ordered Mg0.5Zn0.5O [R-3m, #166], -0.75% biaxial strain parallel to (11-20) | DFT-PBEsol | c lattice constant 14.51 Å | ρ 5.347 g/cm^3 | average nearest-neighbour interatomic distance 2.096 Å | smallest first-neighbour distance of zinc 2.123 Å | maximum distance from Zn to its first-shell neighbors 2.139 Å | (11-20) out-of-plane strain 0.524 %